Computed values

| crystal | space group | case | functional | remark | result |
|---|---|---|---|---|---|
| HCl on 2×1-reconstructed Si$_{0.5}$Ge$_{0.5}$(100) with both atoms of each dimer capped by one H | - | coverage 0.82 per nm², intact | r²SCAN+rVV10 | one random arrangement of the alloy | net Bader charge on the adsorbate -0.03 e; vacuum level shift on adsorption 0.10 eV |
| La-Pd-Zn compound La$_{6}$Pd$_{13}$Zn$_{4}$ | Im$\bar{3}$m | r2SCAN structure | LAK + Boltzmann transport with a constant mean free path | not checked against measurements | transverse orbital magnetoresistance Δρ/ρ (averaged over three axes, with field times mean free path at 100 T nm) 2.5 %; transverse orbital magnetoresistance Δρ/ρ (averaged over three axes, with field times mean free path at 1000 T nm) 63 %; longitudinal orbital magnetoresistance Δρ/ρ (averaged over three axes, with field times mean free path at 100 T nm) 2.3 %; longitudinal orbital magnetoresistance Δρ/ρ (averaged over three axes, with field times mean free path at 1000 T nm) 41 % |
| hafnium nitride (HfN) | Fm$\bar{3}$m | random distribution of Ti on the Hf sublattice, 12.0 per 100 lattice sites, or 24% of the Hf sites | GGA-PBEsol | - | shortest distance from Ti to the nearest Ti 2.98 Å; shortest distance from Ti to the nearest Hf 3.02 Å; shortest distance from Ti to the nearest N 2.10 Å; shortest distance from Hf to the nearest Hf 3.06 Å; shortest distance from Hf to the nearest N 2.14 Å; shortest distance from N to the nearest N 3.04 Å |
| electron-impact polar dissociation of RuO gas to O⁻ + Ru⁺ | - | - | B2GP-PLYP-D3(BJ)//ωB97X-D3(BJ) | not checked against measurements; includes a large, rough spin-orbit shift; an atom's spin-orbit lowering may be too small | thermochemical threshold energy at 0 K 10.73 eV |
| the reaction SiH2Cl* → SiH2* + Cl* on Co/Si-terminated CoSi2(110) | - | - | optB88-vdW//rev-vdW-DF2 | the same calculation in rev-vdW-DF2 missed its lab check | activation barrier from the adsorbed reactant 0.49 eV |
| the reaction N2H4* + F* → NH2NH* + HF* on Ir(111) precovered with 7.8 F per nm² | - | 1.03 nm² cell | RPBE//rev-vdW-DF2 | - | energy of the transition state less that on the clean surface, both relative to the gas -0.95 eV |
| gaseous OsO2 | - | name: osmium dioxide | ωB97M-V//ωB97X-D3(BJ) | - | Os 5d share of the extra electron's orbital in the relaxed anion 93 %; O 2p share of the extra electron's orbital in the relaxed anion 6 %; root-mean-square radius of the extra electron's orbital in the relaxed anion 1.2 Å |
| a 5-layer stack of MoS2 in AbA BaB AbA BaB AbA stacking | - | sites lettered from the bottom, anions in capitals | HSE06 on r²SCAN+rVV10 geometries | not checked against measurements | conduction band minimum relative to the vacuum above (at K) -4.219 eV; share of the conduction band minimum on layer 1 from the bottom 0.00 %; share of the conduction band minimum on layer 2 from the bottom 33 %; share of the conduction band minimum on layer 3 from the bottom 33 %; share of the conduction band minimum on layer 4 from the bottom 33 %; share of the conduction band minimum on layer 5 from the bottom 0.00 % |
| gaseous SnMe(OH)2 | - | name: dihydroxo(methyl)tin | ωB97M-V without VV10//ωB97X-D3(BJ) | not checked against measurements | mean static electronic polarizability 9.82 Å³ |
| dissociative attachment process e + SeOCl → O⁻ + SeCl in the gas phase | - | - | r²SCAN-D4//ωB97X-D3(BJ) | not checked against measurements | thermochemical threshold energy at 0 K 2.72 eV |
| N$_{2}$H$_{4}$ on an unpassivated rutile TiO$_{2}$(110) surface | - | coverage 0.87 per nm², intact | rev-vdW-DF2//r²SCAN+rVV10 | depends on the slab's thickness | adsorption energy (negative if bound) -1.79 eV |
| gaseous Fe(dmp)2 | - | dmp: 3-dimethylaminopropyl | PBE0-D3(BJ) | a ground state's spin is unsure | energy of the triplet relative to the quintet 34.1 kJ/mol |
| amorphous InGaZnO$_{4}$ generated with a cooling rate of 270 K/ps | - | O atom (bonded to 2 In and 1 Zn at 1.99 to 2.10 Å), defect-free, quenched sample 6 | HSE06 on r²SCAN geometries | such values missed their lab check; a learned potential made the glass | quadrupole coupling C_Q of ¹⁷O 3.85 MHz |
| NH$_{3}$ adsorbed on the clean InP(110) surface | - | coverage 0.68 per nm², intact | RPBE-D3//r²SCAN+rVV10 | the same calculation in r2SCAN+rVV10 missed its lab check | adsorption energy (negative if bound) -1.03 eV |
| O vacancy near the interface in HfO$_{2}$/SiO$_{2}$/Si(110) | - | 1.0 Å into the amorphous SiO2 from interface 2, the first interface of SiO2 with HfO2, at a site bonded to 2 Hf + 1 Si | r²SCAN | one site in one model; shallow levels aren't counted | stable charge across the gap of Si 0.00 e |
| wz-Al$_{0.67}$Sc$_{0.33}$N with a cation-site B concentration of 8.33% | - | (0001) film at +1% biaxial strain, one quasi-random Al28Sc16B4N48 cell | r²SCAN | not checked against measurements | static permittivity perpendicular to c (at fixed strain) 10.26; static permittivity along c (at fixed strain) 17.33 |
| an adlayer of NH3 on Al-terminated θ-CuAl2(001) | - | 1.46 nm² cell | r²SCAN+rVV10//rev-vdW-DF2 | not checked against measurements; at best metastable in rev-vdW-DF2; the program warned about an electronic state | mean adsorption energy per adsorbate (negative if bound) (6.8 per nm²) -0.57 eV |
| Rh-Al compound RhAl | Pm$\bar{3}$m | $\mathrm{V_{Rh}}$ | PBEsol + dilute-defect thermodynamics | not checked against measurements | effective formation energy at low temperature (stoichiometric crystal) 0.92 eV |
| amorphous In-Ga-Zn oxide (In:Ga:Zn = 10:1:1) | - | O atom (bonded to 3 In; 3.80 Å from the defect) at an O vacancy holding two H (charge 0; as two H on metals; the missing O was bonded to 2 In, 1 Ga and 1 Zn; nearest metals Ga at 2.2 Å, Zn at 2.2 Å, In at 2.2 Å, In at 2.3 Å and In at 3.6 Å) | r²SCAN | such values missed their lab check; a learned potential made the glass | quadrupole coupling C_Q of ¹⁷O 5.76 MHz; field-gradient asymmetry η 0.14 |
| Sc+Nb co-substituted ZrO$_{2}$ with the tetragonal P42/nmc structure (cation-site fractions: 12.5% Sc, 12.5% Nb) | - | stress-free, one quasi-random Zr24Sc4Nb4O64 cell | HSE06 on r²SCAN+rVV10 geometries | not checked against measurements | theoretical band gap (counting any defect levels) 4.87 eV |
| aqueous reaction in which a water molecule cleaves the B-O bond of BF$_{2}$-OSi(OH)$_{3}$ (model cluster for borosilicate glass) | - | 3 further explicit waters, in pure water, associative path | DLPNO-CCSD(T)/CBS//B3LYP-D4 plus ωB97M-V/SMD solvation | this method missed its lab check; no saddle was found, so a constrained structure stands in for it; in ωB97M-V/SMD it lies below a neighboring minimum, so is no barrier from that side | Gibbs energy of the first transition state relative to the separated reactants (B-O forms, 25 °C) 10.2 kJ/mol |
| HfO$_{2}$ on (110) GaAs | - | model's only Hf atom bonded to eight O in the amorphous HfO2 in a stack | PBEsol on HSE06 geometries | atoms' shifts narrowly missed their lab check; one small model of the interface; the frozen core made Hf's shifts 21% too large in test molecules | initial-state Hf 4f binding-energy shift (relative to the mean line inside the amorphous HfO2) 0.25 eV |
| monoclinic HfO$_{2}$ | - | $\mathrm{Ti_{Hf}}$–$\mathrm{O_{i}}$, charge 0, on the O site with 3 Hf at 2.04 to 2.14 Å, atom: Hf with 8 O at 2.06 to 2.27 Å, 2.2 Å from the defect | PBEsol ΔSCF on r²SCAN geometries | such values missed their lab check, which had only other elements; the frozen core may make Hf's shifts 10 to 20% too large | core-level Hf 4f binding-energy shift (relative to the perfect crystal) 0.20 eV |
| N in place of one Al atom in the top plane of the Al-terminated Al3Ta(110) surface | - | N relaxes off the site | rev-vdW-DF2 | - | height of N above the clean surface's top atoms -1.10 Å; displacement of N from the lattice site 1.72 Å; distance from N to the nearest Al 1.93 Å; distance from N to the nearest Ta 2.07 Å; Bader charge of N -2.32 e; largest displacement of a host atom 0.23 Å |
| anatase-type TiO$_{2}$ doped with 2 Ti-site Y and 2 O-site Cl per 8 formula units | - | lowest arrangement found, stress-free, space group P-1, the ideal anatase cell's axes a ≤ b | PBEsol on r²SCAN+rVV10 geometries | not checked against measurements; functionals give different forms of the anatase cell | mean Born effective charge of O along a -3.00 e; mean Born effective charge of O along b -2.43 e; mean Born effective charge of O along c -2.48 e; mean Born effective charge of Cl along a -0.83 e; mean Born effective charge of Cl along b -1.80 e; mean Born effective charge of Cl along c -1.20 e |
| Mo substituting for Si at the asymmetric 60° grain boundary (-9 3 4)/(-5 -1 20) in C11b MoSi2 | - | lowest arrangement found, 3.32 antisite atoms per nm² | LAK + Landauer transport | the same calculation in r2SCAN missed its lab check on pure metals' clean boundaries; includes any change in the boundary's own structure; sensitive to the cell, as the crystal has few channels; may not be converged | specific resistance added to the clean boundary's 7.5 fΩ m² |
| Ge(100) slab with F surface coverage of 7.8 atoms per square nanometre, built from the bare p(2×2) surface with buckled dimers | - | removal of one surface atom as GeF2(g), 1.28 nm² cell | RPBE//r²SCAN+rVV10 | not checked against measurements; a rebuilt layer, which a real surface needn't reach; an upper bound | removal energy (at the easiest site found, with any ligands taken from the surface) 0.52 eV |
| TiN(100) (clean surface) | - | N atom (bonded to N and 2 Ti of the surface) of reacted NF3 (split into N (on N and Ti) and 3 × F (on Ti)), coverage 0.86 per nm² | PBEsol ΔSCF on r²SCAN+rVV10 geometries | not checked against measurements; other products may be lower | core-level N 1s binding-energy shift (relative to N bonded to 3 F in gaseous NF3, after adding the adsorbate-free surface's work function) -14.03 eV |
| the gas-phase ion-pair formation e⁻ + Si(OMe)2 → Si(OMe)⁺ + OCH3⁻ + e⁻ | - | - | PBE0-D3(BJ)//ωB97X-D3(BJ) | not checked against measurements | thermochemical threshold energy at 0 K 9.51 eV |
| reaction TiClBr(g) + e⁻ → TiCl⁺(g) + Br(g) + 2e⁻ | - | - | CCSD(T)//ωB97X-D3(BJ) | not checked against measurements | thermochemical threshold energy at 0 K 11.50 eV |
| amorphous Si$_{36}$N$_{22}$C$_{28}$H$_{54}$ (SiCN:H, [H] = 39 at.%) | - | reaction Si-N + H2 → Si-H + H-N of one molecule with one Si-N bond, at one 1.73 Å bond picked as typical, with the attacked Si bonded to 2 N and 2 C, and the leaving N to 1 H and 2 Si at angles of 121° and 123° to the bond | r²SCAN+rVV10 | the glass is a bond-switching model | zero-point correction to the energy of the molecule beside the bond before it reacts (relative to the free gas and the empty glass) 0.07 eV; zero-point correction to the transition-state energy (relative to the free gas and the empty glass) 0.13 eV; zero-point correction to the reaction energy (from the free gas and the empty glass) 0.26 eV |
| AgH⁺ → H⁺ + Ag (gas phase) | - | - | ωB97M-V//ωB97X-D3(BJ) | not checked against measurements | dissociation energy at 0 K 6.63 eV |